ZB InAs, Sn substituting for As, q = +1, S = 2/2, without phonon–carrier scattering, n_def = 1×10²⁰ cm⁻³ by r2SCAN + T-matrix and Boltzmann transport (remark: this method missed its lab check on dopants that give free carriers; the defect's scattering is probably a little low; leaves out scattering by the defect's spin or reorientation; rough, as its electronic state depends on the k-points; the host's gap nearly or wholly closes in this functional; sensitive to a small gap between the defect's levels) => relative reduction in κ_ph (300 K) 51 %, increase in inverse thermal conductivity at 300 K 42 m K/kW